When a bilayer of boron phosphide on WSSe (Se-W-S from the bottom) in AbA Ab stacking (stacking notation starts at the bottom, capitals mark anions, common in-plane lattice imposed on the layers) is calculated with rev-vdW-DF2 (remark: not checked against measurements; sensitive to the choice of valence shells), the energy referenced to the AbA Bc stacking configuration is 45.46 meV per unit cell and the spacing of the atomic planes bounding the van der Waals gap is 3.600 Å.